{"formula": "orthorhombic Sc4RuCl6", "sg": "Pbam, orthorhombic", "case": "(120) face", "xc": "r2SCAN+rVV10", "remark": "may be polar", "surface energy [J m-2]": 0.3}
{"formula": "In2GeS4", "sg": "Imma", "case": "(011) surface", "xc": "r2SCAN+rVV10", "surface energy [J m-2]": 0.4}
{"formula": "rhombohedral Ca8Sn2Te9", "sg": "R-3m, rhombohedral", "case": "(0001) face", "xc": "DFT-r2SCAN", "surface energy [J m-2]": 0.1}
{"formula": "Y6Zr3N8F2", "sg": "R-3m", "case": "(0001) surface", "xc": "DFT (LDA)", "surface energy [J m-2]": 0.2}
{"formula": "trigonal Ho2ScHfRe6Os2", "sg": "P3m1, trigonal", "case": "(01-12) face", "xc": "DFT-r2SCAN", "surface energy [J m-2]": 2.6}
{"formula": "orthorhombic LaNbO3", "sg": "Pnma, orthorhombic", "case": "(001) face", "xc": "DFT-r2SCAN", "surface energy [J m-2]": 0.9}
{"formula": "orthorhombic Ti3BO", "sg": "Pnma, orthorhombic", "case": "(100) face", "xc": "DFT-r2SCAN", "surface energy [J m-2]": 2.5}
{"formula": "MnFe5Al2", "sg": "P-4m2", "case": "(100) surface", "xc": "DFT-r2SCAN", "surface energy [J m-2]": 2.0}
{"formula": "tetragonal Zr3Ru4Bi", "sg": "P4/mmm, tetragonal", "case": "(001) face", "xc": "r2SCAN+rVV10", "surface energy [J m-2]": 1.9}
{"formula": "spinel Li2ZnMn3O8", "case": "(110) face", "xc": "DFT-r2SCAN", "remark": "may be polar", "surface energy [J m-2]": 1.5}
{"formula": "trigonal BiW2S4Cl3", "sg": "P312, trigonal", "case": "(10-12) face", "xc": "DFT-r2SCAN", "remark": "may be polar", "surface energy [J m-2]": 0.5}
{"formula": "trigonal LiCuAl", "sg": "P3m1, trigonal", "case": "(0001) face", "xc": "DFT-r2SCAN", "surface energy [J m-2]": 0.8}
{"formula": "tetragonal NaBiS2", "sg": "I4_1/amd, tetragonal", "case": "(100) face", "xc": "DFT-r2SCAN", "surface energy [J m-2]": 0.3}
{"formula": "HfRe", "sg": "Fd-3m", "case": "(331) surface", "xc": "DFT-PBEsol", "surface energy [J m-2]": 2.5}
{"formula": "tetragonal KBaScWO6", "sg": "P4/nmm, tetragonal", "case": "(111) face", "xc": "DFT-r2SCAN", "surface energy [J m-2]": 1.1}
{"formula": "trigonal Zr5Cd2PbB8", "sg": "P3m1, trigonal", "case": "(0001) face", "xc": "DFT-r2SCAN", "surface energy [J m-2]": 0.4}